fct FePt was studied in PBEsol with spin-orbit coupling in second variation, where its orbital moment mL of the most magnetic atom calculated with PBEsol equals 0.065 μB.